| compound | space group | method | remark | energy of mixing from Y2C3N6 and Bi2C3N6 in the R-3c structure [meV/atom] |
|---|---|---|---|---|
| YBi3C6N12 | R3 | CAM-B3LYP | doubtful: it includes the strain energy of another functional's geometry | -1.794 |
| YBiC3N6 | R3c | LDA | doubtful: it includes the strain energy of another functional's geometry | -1.753 |